Calculated properties

Task: estimate the HSE06 ΔSCF on r2SCAN+rVV10 geometries result for a surface Al atom (bonded to 3 O, and to N of the adsorbate; 0.5 Å above the adsorbate-free surface's top heavy atom) beside intact adsorbed SiH2(NHtBu)2 on clean α-Al2O3(0001) slab (0.73 nm⁻² coverage) (remark: its lab check passed, but had no case like this; partly dissociated, with a bond stretched by over 18%; a bond of the surface opens).
Answer: E_B(Al 2p3/2) − E_B(substrate Al 2p3/2) -0.24 eV

Q: What does r2SCAN ΔSCF on r2SCAN+rVV10 geometries give for a surface Al atom (bonded to 3 N, and to C of the adsorbate; level with the adsorbate-free surface's top heavy atom) beside reacted AlMe3 (split into C2H6Al (on Al and N) and CH3 (on Al)) on bare AlN(10-10) (coverage 1.08 per nm²) (remark: its lab check passed, but had no case like this; other products may be lower)?
A: The E_B(Al 2p3/2) − E_B(substrate Al 2p3/2) is 0.78 eV, the initial-state contribution to the Al 2p3/2 core-level shift relative to the substrate peak is 0.68 eV and the final-state component of the Al 2p3/2 CLS (referenced to the substrate line) is 0.10 eV.